Computed values

Task: estimate the HSE06 result for a carbon-on-oxygen substitution complexed with interstitial copper in α-quartz SiO2 (charge +1, spin 1, about C1 symmetry, nucleus: Cu with 1 C at 1.90 Å and 3 O at 2.05 to 2.11 Å, part of the defect, 1.9 Å from the atom with the most spin) (remark: the ground state is unsure).
Answer: net unpaired spin inside the atomic Voronoi polyhedron 0.544 electrons, s-orbital spin population in the atom's PAW sphere 0.026 electrons, integrated p spin density inside the atomic PAW sphere 0.028 electrons and d-projected spin magnetization within the atom's PAW sphere 0.430 electrons

Task: estimate the HSE06 ΔSCF on r2SCAN geometries result for a Ga atom (neighbours O at 1.81, 1.81 and 1.97 Å; H at 1.58 Å; nearest metal In at 2.91 Å; 1.58 Å from the defect) at an O vacancy holding one H (charge +1; as H on metal; the missing O was bonded to 1 In, 1 Ga and 1 Zn; nearest metals Ga at 2.0 Å, Zn at 2.0 Å, In at 2.2 Å, In at 3.2 Å and In at 3.3 Å) in amorphous 4:2:3 indium-gallium-zinc oxide (remark: not checked against measurements; a learned potential made the glass; includes a lasting rearrangement of the glass; without the cell's charged background, about 0.2 eV higher per unit of positive charge).
Answer: ΔE_B(Ga 2p) with respect to the pristine-film Ga average 0.36 eV

Task: estimate the HSE06 on r2SCAN geometries result for an In atom (bonded to 6 O; 3.49 Å from the defect) at interstitial H (charge -1; as a hydroxyl; nearest metals In at 2.6 Å, Zn at 2.6 Å, In at 2.6 Å, Zn at 2.7 Å and In at 2.9 Å) in amorphous In-Zn oxide (In:Zn = 1:1) (remark: such values missed their lab check, which had only other elements; a learned potential made the glass; it may ionize in a larger cell; metals trap two of the electrons, and in HSE06 such forms are almost never as stable as charge +1).
Answer: QCC C_Q for In-115 213 MHz

Task: estimate the ωB97X-D3(BJ) result for gaseous InH2(NH3)⁻ (singlet, in loosely held pieces, anion of: amminedihydridoindium).
Answer: d_min(In–H) 1.888 Å and R_In–N 3.236 Å